First-principles data

Ti3TaAl8 (Imm2) by DFT (r2SCAN) → volume 16 Å³ per atom